According to r²SCAN+rVV10, Ta(NMe2)5 adsorbed on amorphous InGaZnO4 with 6.9 OH per nm² (coverage 0.86 per nm², reacted: TaC10H31N5 (with H from the surface, on Ga and O)) (remark: not checked against measurements; one small patch, and a learned potential made the glass; the surface is metastable, as it has a lower form; other products may be lower) has a reactive adsorption energy from the gas (negative if exothermic) of -1.96 eV. At the r²SCAN+rVV10 level, CF$_{2}$ on p(2×2)-O/Ir(111), 0.25 ML O in fcc hollows (coverage 0.98 per nm², reacted: split into CF (on Ir and O) and F (on Ir), 1 C-F bond opened) (remark: not checked against measurements; other products may be lower) shows a reactive adsorption energy from the gas (negative if exothermic) of -3.62 eV. According to HSE06-D3//r²SCAN+rVV10, the SiF$_{4}$/anatase TiO$_{2}$(101) adsorption system with a bare substrate (coverage 0.86 per nm², reacted: split into SiF3 (on O and Ti) and F (on Ti), 1 Si-F bond opened) (remark: not checked against measurements; other products may be lower) has a reactive adsorption energy from the gas (negative if exothermic) of -1.25 eV. At the RPBE-D3//r²SCAN+rVV10 level, HCl adsorbed on bare β-Ga2O3(010) (coverage 0.73 per nm², reacted: split into Cl (on Ga) and H (on O), 1 Cl-H bond opened) (remark: not checked against measurements; the surface is metastable, as it has a lower form; other products may be lower) shows a reactive adsorption energy from the gas (negative if exothermic) of -2.75 eV.